First-principles data

reaction Ru(PhEt)(chd)* → Ru(cyclo[C(CH2CH2)CHCHCHCHCH])(chd)* + H* on Ru(10-15) precovered with 5.9 NH per nm², 1.69 nm² cell, PhEt: ethylbenzene, chd: 1,3-cyclohexadiene by harmonic transition-state theory on rev-vdW-DF2 (remark: this method missed its lab check on clean surfaces' barriers; the layer rearranges into a higher form than its reference, and a lower one may exist; the search may have missed a lower arrangement of the layer; may be too fast, as any rise to the separated fragments isn't counted) => log₁₀ of the reaction probability per gas-surface collision at 300 °C, without blocking by the layer 0.0
HI* → H* + I* on CH2CHCHCH2-precovered Mo(110) (1.8 CH2CHCHCH2/nm²), surface cell area 1.12 nm² by harmonic transition-state theory on RPBE//rev-vdW-DF2 (remark: the layer has a lower arrangement that the search missed; any barrier to entering the layer is left out; the saddle is mainly another motion than the bond's breaking) => log₁₀ of the reaction probability per gas-surface collision at 300 °C, without blocking by the layer -2.2
the reaction HCOOH* → HCOO* + H* on Rh(111) precovered with 3.0 CH2CHCH2 per nm², 1.01 nm² cell by harmonic transition-state theory on rev-vdW-DF2 (remark: this method missed its lab check on clean surfaces' barriers; any barrier to entering the layer is left out) => log₁₀ of the reaction probability per gas-surface collision at 300 °C, without blocking by the layer 0.0
reaction Ir(EtCp)(chd)* → Ir(cyclo[C(CHCH3)CHCHCHCH])(chd)* + H* on Ir(111) precovered with 5.6 CO per nm², 1.61 nm² cell, chd: 1,3-cyclohexadiene by harmonic transition-state theory on rev-vdW-DF2 (remark: this method missed its lab check on clean surfaces' barriers; any barrier to entering the layer is left out; may be too fast, as any rise to the separated fragments isn't counted) => log₁₀ of the reaction probability per gas-surface collision at 300 °C, without blocking by the layer -1.1